First-principles data

anti-K2NiF4-type Ca4As2O / an estimate of the branch point (r2SCAN+rVV10) / branch-point energy relative to the valence band maximum: 0.77 eV
MgTe2(100) covered by PdCoO2(01-15) / r2SCAN+rVV10 with HSE06 band edges (remark: this method failed a lab check: a barrier's change between two metals on one substrate) / n-SBH: 1.23 eV / p-SBH: 0.514 eV
Pd(110) on a Ga2Te5(100) substrate, coincidence cell 3 / r2SCAN+rVV10 (remark: this method failed a lab check: work of separation) / interfacial work of separation: 2.58 J/m²
Co2Ru3Ga3 in R3m / DFT-r2SCAN / work of adhesion to MgO(001) (r2SCAN): 1.89 J/m² / wetting ratio on MgO(001) (r2SCAN): 0.40